According to hybrid DFT (HSE06), CsIBr (Cm) (Cm order with 25% unlike pairs) has an energy relative to the Cm order with 100% unlike pairs of 19.89 meV/atom.